DFT results

Task: estimate the ωB97M(2)//PBE0-D3(BJ) result for the gas-phase reaction Pb(OMe)4 → PbH(OMe)3 + HCHO (remark: not checked against measurements).
Answer: reaction enthalpy change, ΔH$_{rxn}$ (298 K) 54.8 kJ mol⁻¹

Task: estimate the HSE06 (relaxed in HSE06) result for H_i in a-Ga-Zn-O (Ga:Zn = 1:1) (162-atom sample no. 3, Fermi level at the conduction band minimum, against ½H2) (remark: a learned potential made the glass; not checked against measurements; includes a lasting rearrangement of the glass).
Answer: minimum E$_{form}$ over sites (q = -1, hydroxyl next to 2 trapped electrons) -0.28 eV

Task: estimate the r2SCAN result for a •Si≡Si_2O centre near the interface of Si(001)/SiO$_{2}$/Al:HfO$_{2}$ (0.5 Å into the Si from interface 1, the upper (001) face of Si against SiO2, total charge 0, reaction: Si• + H2 → Si-H + H) (remark: one path at one site in one model; the same calculation in HSE06 missed its lab check).
Answer: forward barrier height 0.89 eV

Q: What does TASK on r2SCAN geometries give for SnO$_{2}$ (space group P42/mnm) with 3.12% of the Sn atoms replaced by W (8.6×10²⁰ cm⁻³) (periodic array of neutral dopants, at the undoped r2SCAN lattice, no spin-orbit coupling) (remark: the same calculation in HSE06 missed its lab check; dopant states pin the Fermi level, so the carrier count is an estimate)?
A: The computed bandgap shift upon doping, measured between the host-like band edges is 0.077 eV.

Q: What does a mean-field microkinetic model on RPBE//rev-vdW-DF2 (worse than guessing on published processes) give for thermal ALD of Al3Ta on Al-terminated Al3Ta(110) from Ta(N(CH3)2)5, then Al(CH3CH(CH2)CH3)3 (doses: 10 Pa for 2 s then 100 Pa for 10 s, with 5 s purges) (remark: this model missed its lab check; the model has no sink for the precursor's carbon, so any that stays limits growth; saturation is unsure, as dense layers rebuild the surface; no growth of Al3Ta; that may be false, as this functional puts deposition too far uphill)?
A: The net GPC (Al, 100 °C) is 0.00 atoms/nm², the net GPC (Ta, 100 °C) is 0.00 atoms/nm², the net GPC (Al, 200 °C) is 0.00 atoms/nm², the net GPC (Ta, 200 °C) is 0.00 atoms/nm², the net GPC (Al, 300 °C) is 0.00 atoms/nm² and the net GPC (Ta, 300 °C) is 0.00 atoms/nm².

Task: estimate the r2SCAN+rVV10 result for the etch step (*O)3GeF + HF(g) + H2O(g) → (*O)2GeF2 + *OH + H2O(g) (HF breaking the Ge-O back bond, with H2O as the proton's relay; Ge in place of the reacting Si atom) on α-cristobalite SiO2(101) with 4.9 single silanols per nm² (1.63 nm² cell) (remark: this method missed its lab check on barriers; a barrierless path may exist; a higher saddle may lie on the way; a lower path may exist; the saddle covers only a later part of the step).
Answer: E$_{act}$ (adsorbed reactants → TS) 0.91 eV and TS energy relative to isolated reactants -0.51 eV

Task: estimate the HSE06 ΔSCF on r2SCAN geometries result for Au substituting for Al (Au$_{\mathrm{Al}}$) in α-alumina (R$\bar{3}$c, no. 167) (charge +2, atom: Al with 6 O at 1.80 to 2.10 Å, 2.8 Å from the defect) (remark: such values missed their lab check, which had only other elements).
Answer: Al 2p core-level shift (CLS) referenced to the ideal bulk crystal 1.29 eV

Q: What does LAK ΔSCF on r2SCAN geometries give for an In atom (with a share of the trapped electrons; neighbours O at 2.11, 2.20 and 2.20 Å; nearest metal Zn at 2.87 Å; 3.75 Å from the defect) at an O vacancy holding one H (charge -1; as H on metal; the missing O was bonded to 1 In and 2 Ga; nearest metals Ga at 1.7 Å, Ga at 1.8 Å, In at 2.5 Å, Ga at 3.4 Å and Zn at 3.4 Å) in amorphous InGaZnO$_{4}$ cooled from the melt at 270 K/ps (remark: not checked against measurements; a learned potential made the glass; metals trap two of the electrons, and in HSE06 such forms are almost never as stable as charge +1; includes a lasting rearrangement of the glass; without the cell's charged background, about 0.2 eV higher per unit of positive charge)?
A: The In 3d binding energy relative to the average for indium in the defect-free film is -0.07 eV.

Q: What does HSE06 give for Ge substituting for N (Ge$_{\mathrm{N}}$) in wurtzite aluminum nitride (P6$_{3}$mc, no. 186) (charge 0, spin 1/2, about C1 symmetry, nucleus: Al with 3 N at 1.87 to 1.89 Å and 1 Ge at 2.24 Å, 2.24 Å from the atom with the most spin)?
A: The ²⁷Al C$_{Q}$ is 1.76 MHz, the asymmetry parameter of the electric-field-gradient (EFG) tensor is 0.34, the N↑ − N↓ in the atom's Voronoi cell is 0.018 electrons, the l = 0 projected spin population in the atom's PAW sphere is -0.001 electrons, the local p-channel spin population (PAW-sphere projection) is 0.001 electrons and the N$_{d}$↑ − N$_{d}$↓ in the atom's PAW sphere is 0.004 electrons.

Task: estimate the ωB97M-V//ωB97X-D3(BJ) result for the gas-phase dissociation SiMe(OH) → SiMe + OH (remark: not checked against measurements).
Answer: bond dissociation energy D_0 5.30 eV

Task: estimate the ωB97M-V//ωB97X-D3(BJ) result for the dissociative (e,2e) reaction of gas-phase SiFClBr leading to neutral SiFBr and the Cl⁺ ion (remark: not checked against measurements).
Answer: thermodynamic threshold energy at 0 K 15.62 eV

Task: estimate the r2SCAN+rVV10 result for an isolated slab with 8 metal-atom layers built from bulk ferroelectric Pca21 ZrO$_{2}$ in the (001) orientation (polar axis c, with 2 × (O replaced by 2 F) on each face per 27 Å² cell, faces named by its polarization as cut) (remark: not checked against measurements; the film left that phase as it relaxed, and what it became depends on the search).
Answer: cation layer 1–2 spacing (numbering from the +P face) 2.824 Å, cation layer 2–3 spacing (numbering from the +P face) 2.343 Å, cation layer 3–4 spacing (numbering from the +P face) 2.826 Å, cation layer 4–5 spacing (numbering from the +P face) 2.338 Å, cation layer 5–6 spacing (numbering from the +P face) 2.824 Å and cation layer 6–7 spacing (numbering from the +P face) 2.342 Å

Task: estimate the ωB97M-V//ωB97X-D3(BJ) result for the gas-phase dissociative electron attachment e⁻ + Co(OMe) → Co⁻ + OCH3 (remark: not checked against measurements; a ground state's spin is unsure; spin-contaminated).
Answer: thermodynamic threshold energy at 0 K 2.09 eV

Q: What does optB86b-vdW on r2SCAN geometries give for interstitial Co (Co$_{\mathrm{i}}$) in VN (vanadium nitride) (P$\bar{6}$m2, no. 187) (remark: not checked against measurements)?
A: The impurity formation energy of Co with μ_Co = E$_{bulk}$(Co) is 7.10 eV.

Task: estimate the r2SCAN+rVV10//rev-vdW-DF2 result for MoO(PhMe) adsorbed on Mo(110) (remark: the same calculation in rev-vdW-DF2 missed its lab check).
Answer: reaction energy to form it from solid molybdenum and gaseous CH$_{4}$, H$_{2}$O and H$_{2}$ 4.38 eV

Q: What does ωB97M-V//ωB97X-D3(BJ) give for the electron-attachment-induced cleavage of vapor-phase InH(OH$_{2}$) into neutral In(OH$_{2}$) and the atomic hydrogen anion (remark: not checked against measurements)?
A: The thermodynamic threshold energy at 0 K is 1.87 eV.

Task: estimate the transition-state theory on optB88-vdW//r2SCAN+rVV10 result for MoCl5 adsorbed on a full inhibitor layer of aniline (bound by aniline → C6H6N* + H*; 4.5 per nm²) on pristine C54-TiSi$_{2}$(001) (1.57 nm² cell) (remark: not checked against measurements; the adsorbed precursor is ionized, so this holds only at about one per cell; the slab has a lower form; with estimated vibrations).
Answer: Arrhenius activation energy E$_{a}$,des for desorption of the intact molecule, T = 400 °C 0.83 eV, common logarithm of k$_{des}$ in s⁻¹ for the molecularly adsorbed species leaving intact at 250 °C 8.8, common logarithm of k$_{des}$ in s⁻¹ for the molecularly adsorbed species leaving intact at 400 °C 10.6 and common logarithm of k$_{des}$ in s⁻¹ for the molecularly adsorbed species leaving intact at 550 °C 11.8

Task: estimate the PBEsol on r2SCAN+rVV10 geometries result for a superlattice of alternating rutile TiO$_{2}$ and SnO$_{2}$ layers in the (001) orientation (7 and 1 cation planes in turn, stress-free, space group Pmna, the ideal rutile cell's axes a ≤ b) (remark: not checked against measurements).
Answer: a-axis Born effective charge averaged over the O atoms -2.95 e, average Z*$_{bb}$(O) -2.95 e and ⟨Z*$_{cc}$⟩ of O -3.53 e

Q: What does rev-vdW-DF2//r2SCAN+rVV10 give for tris(dimethylamino)silane adsorbed on a full inhibitor layer of aniline (bound by aniline → C6H6N* + ½ H2; 1.9 per nm²), less one molecule per cell, on clean Ru(0001) surface (1.57 nm² cell) (remark: not checked against measurements)?
A: The non-dissociative adsorption energy (negative if bound) is -1.09 eV.

Q: What does PBEsol on HSE06 geometries give for Al on Zn's site with added H (charge +2; 2.2 Å into the amorphous InGaZn4O7 from the interface; nearest its centre are O at 1.6 Å, Zn at 2.1 Å and Al at 2.3 Å) in a stack of amorphous Al2O3 on amorphous InGaZn4O7 (remark: atoms' shifts narrowly missed their lab check; one small model of the interface; includes a wider rearrangement of the stack)?
A: The defect-induced initial-state O 1s core-level shift for one atom 2.8 Å from the defect center is 0.55 eV, the change in Zn 2p binding energy on introducing the defect (initial-state model, single atom, lower in value of 2 kinds of site 3.4 Å from the defect centre) is 0.41 eV, the defect-induced chemical shift of the zinc 2p binding energy (initial state, one atom, higher-valued of 2 environments at 3.4 Å from the defect centre) is 0.86 eV, the defect-induced initial-state O 1s core-level shift for one atom 3.7 Å from the defect center is 0.55 eV, the defect-induced initial-state O 1s core-level shift for one atom 3.8 Å from the defect center is 0.58 eV and the defect-induced initial-state O 1s core-level shift for one atom 4.2 Å from the defect center is 0.21 eV.

Task: estimate the PBEsol ΔSCF on r2SCAN+rVV10 geometries result for a C atom (in C4H10Al; bonded to 2 H, C and Al; C-C 1.53 Å, C-Al 2.01 Å) of the adsorbed product of the step O-H* + AlEt3 → O-AlEt2* + C2H6 on hydroxylated monoclinic HfO$_{2}$($\bar{1}$11) surface (2.3 terminal OH/nm², 2.3 bridging OH/nm²) (coverage 0.76 per nm²) (remark: not checked against measurements; the product may have lower forms).
Answer: carbon 1s core-electron binding energy shift (ΔCEBE) from C bonded to 2 H, C and Al in an isolated Al(C₂H₅)₃ molecule -0.81 eV

Q: What does PBEsol ΔSCF on r2SCAN geometries give for the complex formed by O substituting for Se and interstitial H (O$_{\mathrm{Se}}$–H$_{\mathrm{i}}$) in 2H-tungsten diselenide (2H polytype, at the measured lattice, charge -1, atom: W with 1 O at 2.21 Å and 5 Se at 2.52 to 2.57 Å, 2.2 Å from the defect) (remark: such values missed their lab check, which had only other elements)?
A: The W 4f core-level shift (CLS) referenced to the ideal bulk crystal is -0.32 eV.

Q: What does RPBE//rev-vdW-DF2 give for the elementary step CH$_{3}$CHC* → CH$_{2}$CHC* + H* on the Si-terminated (210) surface of HfSi (cell with b < c < a) (remark: not checked against measurements)?
A: The Δ$_{r}$E for separately adsorbed species is 0.31 eV.

Task: estimate the binary-encounter-Bethe (BEB) theory on Hartree-Fock orbitals with an ωB97M-V threshold result for gaseous AuCl(PH3) (name: chloro(phosphine)gold) (remark: not checked against measurements; Hartree-Fock's electronic state may differ from DFT's).
Answer: electron-impact total ionization cross section (TICS) at 70 eV 13.6 Å², electron-impact total ionization cross section (TICS) at 100 eV 13.1 Å², electron-impact total ionization cross section (TICS) at 200 eV 10.4 Å², electron-impact total ionization cross section (TICS) at 500 eV 6.08 Å² and electron-impact total ionization cross section (TICS) at 1000 eV 3.68 Å²